First-principles data

formula; symmetry; case; theory; cell volume per atom [A^3/atom]
Rh₃Ni₃Ru₂Al₈; P4/mmm; -; PBEsol; 12.7
Cd2Sn2STe3; Pmmm; -; PET-OMAD-S (machine-learned potential); 26.9
Zr₃TiAs₄; P3m1; P = 5 GPa; r2SCAN; 19.0
Zn₂EuSb₂; P3̄m1; -; MACE-MPA-0 (machine-learned potential); 26.8